DFT results

Calculations on Cs3KHg2H8 in P-3m1 with r2SCAN yield a closest Hg–H contact distance of 1.74 Å, a closest K–H contact distance of 2.64 Å and a closest Cs–H contact distance of 3.00 Å.
With r2SCAN, we obtain for Mn₃Cr₂V in P4/mmm a closest V–Mn contact distance of 2.60 Å and a closest Cr–Mn contact distance of 2.63 Å.
Calculations on Al₂CoTi₈ in Immm with r2SCAN yield a closest Ti–Co contact distance of 2.34 Å, a closest Ti–Al contact distance of 2.79 Å and a first-neighbor distance r(Ti–Ti) of 2.80 Å.
Calculations on CeCs₂AsS₃Cl₂ in Pnma with r²SCAN+rVV10 yield a closest As–S contact distance of 2.24 Å, a closest Ce–Cl contact distance of 2.87 Å and a closest Cs–S contact distance of 3.38 Å.
Calculations on Ga₄Ir₂Sc₃ in C2/m with r2SCAN yield a closest Ir–Ga contact distance of 2.51 Å and a closest Sc–Ga contact distance of 2.82 Å.
With r²SCAN+rVV10, we obtain for C13H11CuN3O5S in P1 a closest C–H contact distance of 1.08 Å, a closest O–N contact distance of 1.23 Å, a closest C–O contact distance of 1.24 Å, a closest C–N contact distance of 1.33 Å, a first-neighbor distance r(C–C) of 1.38 Å and a closest O–S contact distance of 1.53 Å.
With r²SCAN+U, we obtain for FeIn(AsO4)2 in I-4m2 a closest As–O contact distance of 1.68 Å, a closest Fe–O contact distance of 2.11 Å and a closest In–O contact distance of 2.15 Å.
Calculations on SnNi₈Sc₃ in R3m with r2SCAN yield a first-neighbor distance r(Ni–Ni) of 2.40 Å, a closest Sc–Ni contact distance of 2.79 Å and a closest Ni–Sn contact distance of 2.81 Å.
Calculations on RbBaVF6 in P3m1 with r²SCAN+U yield a closest V–F contact distance of 1.94 Å, a closest Ba–F contact distance of 2.79 Å and a closest Rb–F contact distance of 2.86 Å.
With r2SCAN, we obtain for Ga₂Ru₃Fe in P4/mmm a closest Fe–Ru contact distance of 2.57 Å and a closest Ru–Ga contact distance of 2.58 Å.
Calculations on Ti₃Te₄ in P6₃/m with r²SCAN+rVV10 yield a closest Ti–Te contact distance of 2.75 Å.
Calculations on Cs₃TeO₃F₃ in R3 with r2SCAN yield a closest Te–O contact distance of 1.84 Å, a closest Te–F contact distance of 2.02 Å and a closest Cs–O contact distance of 2.83 Å.